When a self-supporting film (orientation (111), thickness 1.11 nm) of Ir (Fm-3m, cubic) (5 atomic layers, with 7.8 Cl atoms/nm² adsorbed in an ordered layer on the top face, 300 K, current along [1-21]) is calculated with RPBE on rescaled r²SCAN geometries (remark: not checked against measurements; the adsorbed atoms are so close that they probably repel and overlap), the G<sub>ball</sub>/W is 21.6 G₀/nm, the ballistic conductance per unit cross-sectional area is 1.49 ×10¹⁵ S/m², the area-normalized ballistic conductance relative to bulk is 0.756, the σ/σ<sub>bulk</sub> (same constant τ) is 0.546 and the ballistic conductance relative to the clean film along the same crystal direction is 0.864.

We ran PBEsol + non-self-consistent spin-orbit coupling on rescaled r²SCAN geometries on a self-supporting film (orientation (100), thickness 0.45 nm) of Ir-Al compound IrAl (Pm-3m, cubic) (3 atomic layers, both faces Al-terminated, 300 K, current along [010]) (remark: not checked against measurements) and found that its ballistic electrical conductance per unit width with a rigid -0.2 eV shift of the Fermi level is 4.66 G₀/nm, its ballistic electrical conductance per unit width with a rigid -0.1 eV shift of the Fermi level is 5.28 G₀/nm, its ballistic electrical conductance per unit width with a rigid +0.1 eV shift of the Fermi level is 6.10 G₀/nm and its ballistic electrical conductance per unit width with a rigid +0.2 eV shift of the Fermi level is 5.88 G₀/nm.